Simulation summary

Crystal, Space group, System, Functional, Remark, Result
"single antimony adatom at the B-type step edge, with its triangular microfacet, on copper (111)", -, -, transition-state theory on RPBE with r²SCAN+rVV10's prefactor, "the same calculation in r2SCAN+rVV10 missed its lab check on barriers; the prefactor is assumed, and may be tenfold off; only a scale, as the barrier is under 3 kT", single-path rate of adatom descent at the step via atomic exchange at 25 °C 7.7e+11 s⁻¹; single-path rate of adatom descent at the step via atomic exchange at 100 °C 8.9e+11 s⁻¹; single-path rate of adatom descent at the step via atomic exchange at 250 °C 1.1e+12 s⁻¹; single-path rate of adatom descent at the step via atomic exchange at 400 °C 1.2e+12 s⁻¹
electron attachment to an isolated SbH2(NiPr2) molecule with dissociation into neutral SbH2 and the NiPr2⁻ anion, -, -, B2GP-PLYP-D3(BJ)//ωB97X-D3(BJ), not checked against measurements, thermodynamic threshold energy at 0 K 1.27 eV
adsorbed MoCl5 on Mo(321) with preadsorbed Si at 5.4 atoms/nm², -, slab cell with a surface area of 1.11 nm², RPBE//rev-vdW-DF2, the same calculation in rev-vdW-DF2 missed its lab check on clean surfaces; an adsorbed state may be short-lived; it may split as it lands, binding energy to the surface (negative if bound) -2.46 eV
c-BN, -, "C(N)–Si(B) complex, charge +1, spin 1/2, about C3v symmetry, nucleus: C with 3 B at 1.56 to 1.57 Å and 1 Si at 1.74 Å, part of the defect and with the most spin", r²SCAN on HSE06 geometries, probably depends on the cell's size, spin density integrated over the atom's Voronoi cell 0.181 electrons
substitutional fluorine impurity (F_O) in an amorphous oxide of In and Ga in the atomic ratio 2:1, -, in place of an O atom that had two Ga neighbors at 1.92 and 1.94 Å and one In neighbor at 2.06 Å, DD-PBE0, a learned potential made the glass; not checked against measurements; one site in one model; includes a lasting rearrangement of the glass, "Fermi level, counted upwards from the conduction band minimum, at which the ion takes two electrons and parts into a neutral O vacancy and a distant ion (charge +1) 0.38 eV"
In(CH3)2F···Al(CH3)2F product complex formed by gas-phase ligand exchange between In(CH3)F2 and Al(CH3)3, -, singlet spin state, ωB97M-V//ωB97X-D3(BJ), not checked against measurements, relative enthalpy ΔH at 298 K (isolated reactants taken as zero) -323.4 kJ/mol
"Mg- and Mo-codoped o-ZrO2 (Pca2₁), Mg at 3.12% and Mo at 3.12% of the cation sublattice", -, "zero stress, single Zr30MgMoO64 SQS, homogeneous polarization switching via the tetragonal phase", r²SCAN+rVV10, -, average relative displacement of anions and cations on polarization reversal 0.561 angstrom; effective charge per anion over the polarization reversal path -1.98 e
Ti3AlC(001)/a-HfO2/Ti3AlC(001) MIM structure, -, O atom (bonded to 1 Ti at 1.95 Å and 3 Hf at 2.03 to 2.70 Å; 2.8 Å from the defect's centre; 1.9 Å into the amorphous HfO2 from the electrode's outer plane) at interstitial N (0.3 Å outside the electrode's outer plane) in a stack, LAK ΔSCF on r²SCAN geometries, atoms' shifts narrowly missed their lab check; one small model of the interface; the stack's own moments are left out, change in the same atom's O 1s binding energy on introducing the defect -0.21 eV
Si(100)-(2×1):F with one F on each dimer atom, -, "etch step F(g) → F (on the site's own Ge), with the surface's Si-Si and Ge-F parted, and Si-F formed (the first reaction of F• near the Ge-Si back bond of (*Si)GeF3; once the site has reacted with 2 F2; Ge in place of the reacting Si atom), 1.18 nm² slab cell", r²SCAN+rVV10, -, ZPE correction to the reaction energy (separated reactants → product) 0.06 eV
amorphous Ga2O3, -, "reaction Ga-O + NH3 → Ga-NH2 + H-O of one molecule with one Ga-O bond, at one 1.88 Å bond picked as typical, with the attacked Ga bonded to 4 O, and the leaving O to 3 Ga at angles of 123° and 136° to the bond, in the product", r²SCAN+rVV10, a learned potential made the glass; other bonds change too; the attacked bond doesn't fully break, distance between the attacked Ga and the leaving O 2.03 angstrom; distance between the attacked Ga and the N of the molecule 1.96 angstrom; distance between the attacking molecule's nitrogen and the transferring hydrogen 4.02 angstrom; distance between the leaving O and the transferred H 0.97 angstrom
Si-Si bond-breaking attack of OH⁻(aq) on the SiH(SiH3)F-SiH3 cluster model of silicon, -, "explicit solvation by 3 further H2O, 1 mol dm⁻³ etchant, by an associative mechanism", ωB97M-V/SMD//B3LYP-D4, this method missed its lab check, gas-phase electronic contribution to the activation free energy at 25 °C -61.4 kJ/mol; continuum solvation contribution to ΔG‡ at 25 °C 33.5 kJ/mol; vibrational zero-point term in the activation Gibbs energy at T = 25 °C 3.3 kJ/mol; thermal enthalpy correction to ΔG‡ (excluding ZPE) at 25 °C -2.6 kJ/mol
bilayer of HfSSe (S-Hf-Se from the bottom) with its upper layer shifted 1/6 of the cell's long diagonal from AbC CbA stacking, -, "sites lettered from the bottom, anions in capitals, AbC AcB is at 1/3", r²SCAN+rVV10, not checked against measurements, E − E(AbC AcB) 37.55 meV per unit cell; vertical distance between the nearest atomic planes of adjacent layers 3.444 angstrom; dipole potential step (upper vacuum relative to lower vacuum) -99.6 mV
"α-Al2O3 (0001) (hydroxylated, bridging OH: 15.3 nm⁻²)", -, "intact adsorbed Hf(NEt2)4, adsorbate coverage of 0.73 per nm²", r²SCAN on r²SCAN+rVV10 geometries, -, change in the vacuum energy level from the adsorbate-free to the adsorbate-covered surface -0.13 eV
W, Im-3m, "ordered alloy with Sn on 1 of 16 W sites, W15Sn (Pm-3m), neutral cell, [100] uniaxial tension with lateral and shear stresses relaxed", r²SCAN, -, lateral strain normal to both the tensile axis and [010] at 1% elongation -0.3 %; lateral strain normal to both the tensile axis and [010] at 2.5% elongation -0.7 %; lateral strain normal to both the tensile axis and [010] at 5% elongation -1.5 %; lateral strain normal to both the tensile axis and [010] at 7.5% elongation -2.2 %; lateral strain normal to both the tensile axis and [010] at 10% elongation -3.0 %; lateral strain normal to both the tensile axis and [010] at 12.5% elongation -3.9 %
IrSi, Pnma, "dissolved Pd, rich limits set by the pure elements or spontaneous vacancies, ignoring other compounds", PBEsol on r²SCAN geometries, the same calculation in r2SCAN missed its lab check; this route is in doubt, "activation energy for Ir-vacancy-mediated diffusion at equilibrium under Ir-rich conditions, referenced to the most stable site 4.85 eV; equilibrium activation energy for diffusion by the Si vacancy mechanism, relative to its most stable site (Ir-rich limit) 4.32 eV; equilibrium activation energy for diffusion by the Ir vacancy mechanism, relative to its most stable site (Si-rich limit) 3.40 eV; activation energy for Si-vacancy-mediated diffusion at equilibrium under Si-rich conditions, referenced to the most stable site 8.68 eV"
Au, Fm-3m, "Li migration by the vacancy mechanism, on Au's site, paired with a vacancy of Au", r²SCAN, -, Bader charge on Li at the saddle point 0.89 e; m_Li at the TS 0 μB; V_rel (saddle point) -6.7 Å³; shortest Li–Au separation in the transition-state geometry 2.79 angstrom